Simulation summary

r2SCAN+rVV10 run on Au1 In1 Te4 [C2/m, no. 12] finished: atomic volume = 28.8 Å^3/atom